Crystal & System & Theory & Remark & ETS (vs. free gas + empty glass) [eV] \\
\hline
amorphous Hf2Si2O5N2 & reaction Hf-O + NH3 → Hf-NH2 + H-O of one molecule with one Hf-O bond, at one 1.96 Å bond picked for a low product, with the attacked Hf bonded to 6 O, and the leaving O to 2 Hf at an angle of 147° to the bond & PBE0-D3(BJ) on r2SCAN+rVV10 geometries & barely checked against measurements; a learned potential made the glass; other bonds change too; probably about 0.2 eV too low, to judge by coupled cluster on molecules; the search is unsure in glasses with a metal; the attacked bond doesn't fully break & -0.18 \\